r2SCAN meta-GGA gives the TiSi(100) surface (space group #65) (film 16.2 angstroms in thickness) a work function Φ of 3.83 eV.
r2SCAN meta-GGA predicts that iron-site tungsten (W_Fe) in L12 Fe3Ga (1 in every 24 substituted) (remark: doubtful: it includes the strain energy of another functional's geometry) has a substitutional energy of 1.63 eV.
r2SCAN meta-GGA predicts that RhCu5 (space group #123) has a calculated E_g of 0.00 eV.
HSE06 hybrid DFT predicts that the Ag2CrGaF8(010) surface (space group #65) (film 11.4 angstroms in thickness) has a specific surface energy of 0.07 J/m².
r2SCAN+SOC gives the CrPdAs(010) surface (space group #62) (film 3.8 angstroms in thickness) a specific surface energy of 1.12 J/m².
optB88-vdW predicts that the (10-11) surface of PtCu6 (space group R-3m) (3.5 Å film) has a work function Φ of 4.84 eV.
MS-PBEl gives the SrMgZn2Si2(11-20) surface (space group #164) (film 4.2 angstroms in thickness) an electron affinity (EA) of 3.51 eV.
HSE06 hybrid DFT gives the Ca3Cu2O5(010) surface (space group #71) (film 7.6 angstroms in thickness) (remark: doubtful: this k-mesh is coarse for a metal) an electron affinity (EA) of 4.02 eV.
r2SCAN+rVV10 gives copper-site titanium (Ti_Cu) in CuO (space group #131) (1 in every 16 substituted) a DOS within ~0.4 eV of E_F of 0.243 states/eV per atom, a spin polarisation of the electronic states near the Fermi level of -32.63 % and a largest local magnetic moment (spin contribution) of 0.569 Bohr magnetons.
DFT-LDA gives a neutral O vacancy (5-fold site) in CaH2O2 (space group P21/c) (40-atom cell) a calculated width of the largest electronic gap close to E_F of 3.879 eV and a calculated energy gap between occupied and unoccupied states of 3.879 eV.
DFT (PBEsol) gives the MnBiO4(010) surface (space group #65) (film 6.7 angstroms in thickness) a specific surface energy of 0.59 J/m².
DD-r2SCANH predicts that lithium-site magnesium (Mg_Li) in Na2LiRhH6 (space group #225) (1 in every 4 substituted) has a calculated width of the largest electronic gap close to E_F of 2.622 eV and a calculated energy gap between occupied and unoccupied states of 0.000 eV.
DFT (PBEsol) predicts that the (100) surface of Ba2MgB2S6 (space group C2/m) (9.9 Å film) has a specific surface energy of 0.46 J/m².
DFT-LDA predicts that KNi2TeSe (space group #63) (remark: doubtful: it includes the strain energy of another functional's geometry) has an energy of mixing ΔE_mix (reference states: KNi2Te2 and KNi2Se2, both in space group I4/mmm) of -0.676 meV per atom.
r2SCAN+SOC gives the (10-10) surface of Sc2SnN (space group P63/mmc) (14.1 Å film) a work function Φ of 3.35 eV.
rVV10 predicts that NbFe2Te3 (space group #11) has a calculated E_g of 0.00 eV.
r2SCAN meta-GGA predicts that a neutral O interstitial in PdAu6Cu (space group P4/mmm) (32-atom cell) has a DOS within ~0.4 eV of E_F of 0.301 states/eV per atom.
r2SCAN meta-GGA predicts that neutral hydrogen at an interstitial site (H_i) in Pt9NiSi5 (space group #119) (supercell of 30 atoms) (remark: doubtful) has a DOS within ~0.4 eV of E_F of 0.297 states/eV per atom.
r2SCAN meta-GGA gives Nb8CuRh7 (space group #69) (two dopants in close proximity) a DOS within ~0.4 eV of E_F of 0.813 states/eV per atom and an E_int of the pair (< 0 for attraction) of 0.044 eV.
r2SCAN+rVV10 predicts that vanadium-site chromium (Cr_V) in CaV2O5 (space group #59) (1 in every 8 substituted) (remark: not the ground state; doubtful: it includes the strain energy of another functional's geometry) has a substitutional energy of 2.07 eV.
r2SCAN meta-GGA predicts that Ni2Ru2Co4Si3Ge (space group #6) has a DOS within ~0.4 eV of E_F of 0.599 states/eV per atom, a spin polarisation of the electronic states near the Fermi level of -23.93 %, a largest local magnetic moment (spin contribution) of 1.397 Bohr magnetons and an energy of mixing ΔE_mix (reference states: Ru4Co4Si3Ge and Ni4Co4Si3Ge, both in space group Pm) of -20.29 meV per atom.
DFT (PBEsol) predicts that Mn2Ag2AsS6 (space group #12) (remark: not the ground state) has a net magnetic moment μ of 0.29 μ_B/atom.
DFT-LDA predicts that germanium-site indium (In_Ge) (site 2 of 3) in ordered Sn0.4Ge0.6 (space group #12) (1 in every 18 substituted) has a DOS within ~0.4 eV of E_F of 0.153 states/eV per atom.
HSE06 hybrid DFT gives the (010) surface of RbCl2F (space group Cm) (9.2 Å film) a calculated E_g of 4.34 eV.